## Ta₂RuAl (space group No. 139)
PET-OMAD-S (machine-learned potential) results
remark: doubtful: it relaxed to a cell whose proportions differ from the given one's by over 8%
average volume per atom: 15.8 Å³ per atom